Calculated properties

Within HSE06, an O vacancy near the Si$_{4}$O$_{5}$N$_{2}$-on-Si(001) interface after H addition to the defect (4.7 Å into the amorphous Si4O5N2 from interface 1) (remark: one site in one model; not checked against measurements) is found to have a passivation reaction energy (negative if exothermic) exchanging atoms with H2 molecules (Fermi level at mid-gap of Si) of -0.80 eV.

an O dangling bond (backed by one Si) with added H near the interface of SiO2 on Si(111) (4.2 Å into the amorphous SiO2 from interface 1) was studied in r²SCAN (remark: one site in one model; the defect moves or rebonds away from this site; its rebonding leaves an atom further out short of a bond; a lower structure may be missing; the same calculation in HSE06 missed its lab check), where its passivation reaction energy (negative if exothermic) exchanging atoms with H2 molecules (Fermi level at mid-gap of Si) equals -0.30 eV.

Within HSE06, a Si vacancy with added 2 H near the interface of pseudomorphic Si0.75Ge0.25 on Si(001) (3.4 Å into the Si0.75Ge0.25 from interface 1) (remark: one site in one model; not checked against measurements) is found to have a passivation reaction energy (negative if exothermic) exchanging atoms with H2 molecules (Fermi level at mid-gap of Si0.75Ge0.25) of -1.34 eV.

Si-site P complexed with H in the vicinity of the interface between SiO$_{2}$ and basal-plane 4H-SiC (5.8 Å into the 4H-SiC from interface 1, the Si face, (0001), of 4H-SiC against SiO2) was studied in r²SCAN (remark: one site in one model; the passivant doesn't stay bonded at the defect; not checked against measurements), where its passivation reaction energy (negative if exothermic) exchanging atoms with H2 molecules (Fermi level at mid-gap of 4H-SiC) equals 2.06 eV.

N on O's site with added H near the interface of amorphous Al2O3 on ZnO(11-20) (2.3 Å into the ZnO from interface 1) was studied in r²SCAN (remark: one site in one model; not checked against measurements), where its passivation reaction energy (negative if exothermic) exchanging atoms with H2 molecules (Fermi level at mid-gap of ZnO) equals -1.63 eV.

Within HSE06, O vacancy with added H near the amorphous La$_{2}$O$_{3}$/amorphous SiO$_{2}$ interface (0.5 Å into the amorphous La2O3 from interface 1) (remark: one site in one model; not checked against measurements) is found to have a passivation reaction energy (negative if exothermic) exchanging atoms with H2 molecules (Fermi level at mid-gap of amorphous La2O3) of -1.33 eV.

Within HSE06, a Si dangling bond with N_3 back-bonding and an added H, near the Si$_{3}$N$_{4}$/Al$_{0.25}$Ga$_{0.75}$N interface on the polar faces (5.1 Å into the amorphous Si3N4 from interface 2, the N face, (000-1), of Al0.25Ga0.75N against Si3N4) (remark: one site in one model; a lower structure may be missing; not checked against measurements) is found to have a passivation reaction energy (negative if exothermic) exchanging atoms with H2 molecules (Fermi level at mid-gap of Al0.25Ga0.75N) of -1.73 eV.

Within r²SCAN, C on O's site with added H near the interface of amorphous SiO2 on β-Ga2O3(-201) (3.2 Å into the β-Ga2O3 from interface 1) (remark: one site in one model; includes a wider rearrangement of the stack; an unsure charge correction; the passivant doesn't stay bonded at the defect; its depth differs with its charge; not checked against measurements) is found to have a passivation reaction energy (negative if exothermic) exchanging atoms with H2 molecules (Fermi level at mid-gap of β-Ga2O3) of -2.29 eV.

near-interface C_O after H addition in a stack of amorphous Al$_{2}$O$_{3}$ on (001)-oriented bixbyite In$_{2}$O$_{3}$ (6.2 Å into the bixbyite In2O3 from interface 1) was studied in HSE06 (remark: one site in one model; includes a wider rearrangement of the stack; an unsure charge correction; its depth differs with its charge; the passivant doesn't stay bonded at the defect; not checked against measurements), where its passivation reaction energy (negative if exothermic) exchanging atoms with H2 molecules (Fermi level at mid-gap of bixbyite In2O3) equals -0.45 eV.

Within r²SCAN, F on N's site with added H near the interface of Si3N4 on the polar faces of GaN (3.2 Å into the GaN from interface 1, the Ga face, (0001), of GaN against Si3N4) (remark: one site in one model; not checked against measurements) is found to have a passivation reaction energy (negative if exothermic) exchanging atoms with H2 molecules (Fermi level at mid-gap of GaN) of 0.51 eV.

a dangling bond on twofold Al-coordinated O with H added near the interface between amorphous Al$_{2}$O$_{3}$ and a WSe$_{2}$ monolayer (1.3 Å into the amorphous Al2O3 from interface 1) was studied in HSE06+D3(BJ) (remark: one site in one model; the defect moves or rebonds away from this site; a lower structure may be missing; not checked against measurements), where its passivation reaction energy (negative if exothermic) exchanging atoms with H2 molecules (Fermi level at mid-gap of monolayer WSe2) equals -0.61 eV.

Within HISS, O vacancy with added H near the amorphous HfO$_{2}$/amorphous In$_{2}$O$_{3}$ interface (0.6 Å into the amorphous In2O3 from interface 1) (remark: one site in one model; includes a wider rearrangement of the stack; a lower structure may be missing; the passivant doesn't stay bonded at the defect; its depth differs with its charge; not checked against measurements) is found to have a passivation reaction energy (negative if exothermic) exchanging atoms with H2 molecules (Fermi level at mid-gap of amorphous In2O3) of -2.27 eV.

an O vacancy decorated with 2 H atoms in the interfacial region of orthorhombic Hf$_{0.5}$Zr$_{0.5}$O$_{2}$(100) on amorphous SiO$_{2}$ (5.9 Å into the orthorhombic Hf0.5Zr0.5O2 from interface 1) was studied in HISS (remark: one site in one model; not checked against measurements), where its passivation reaction energy (negative if exothermic) exchanging atoms with H2 molecules (Fermi level at mid-gap of orthorhombic Hf0.5Zr0.5O2) equals -0.43 eV.